{"formula": "V32N3", "sg": "P2/m", "case": "(10-3) surface", "xc": "r2SCAN", "E_surf [J m⁻²]": 2.8}
{"formula": "Ba2SiTe4 (1 0 -1)", "sg": "P21/m", "xc": "r2SCAN+rVV10", "E_surf [J m⁻²]": 0.3}
{"formula": "antiperovskite Ca3PbO (1 0 0)", "xc": "r2SCAN", "remark": "may be polar", "E_surf [J m⁻²]": 1.0}
{"formula": "half-Heusler LiInSn (2 1 0)", "xc": "r2SCAN", "E_surf [J m⁻²]": 0.6}
{"formula": "Al3O4(OH)", "sg": "P1", "case": "(001) surface", "xc": "r2SCAN", "E_surf [J m⁻²]": 0.2}
{"formula": "niobium mononitride (11-20)", "sg": "P-62m", "xc": "r2SCAN", "E_surf [J m⁻²]": 2.8}
{"formula": "Hf9Pd4Au (0 0 1)", "sg": "P4/mmm", "case": "another cut", "xc": "r2SCAN", "E_surf [J m⁻²]": 1.7}
{"formula": "Cs6TlPb5Br18 (2 1 0)", "sg": "P-1", "xc": "r2SCAN+rVV10", "remark": "perhaps lowered by a distortion", "E_surf [J m⁻²]": 0.2}
{"formula": "Pt8Sn", "sg": "P-31m", "case": "(0001) surface", "xc": "r2SCAN", "E_surf [J m⁻²]": 1.5}
{"formula": "Sb2Te (0001)", "sg": "P-3m1", "xc": "r2SCAN+D4", "E_surf [J m⁻²]": 0.2}
{"formula": "Zn7Sn(SH)8Cl8 (1 1 0)", "sg": "P1", "xc": "r2SCAN", "E_surf [J m⁻²]": 0.2}
{"formula": "Ce2Ni4Al3 (0 1 0)", "sg": "Cmce", "case": "no spin", "xc": "r2SCAN", "E_surf [J m⁻²]": 1.4}